Simulation summary

compound & symmetry & functional & permittivity at 633 nm (ε1) & permittivity at 633 nm (ε2) \\
\hline
Ti₃IrC & #74 & r²SCAN & 6.7 & 19 \\
ScCo2Si2 & I4/mmm & r²SCAN & -4.1 & 14 \\
LaPdAl₁₁ & #12 & r²SCAN & -27 & 29 \\
LaSc₂Zn₃ & #123 & r²SCAN & 0.70 & 19 \\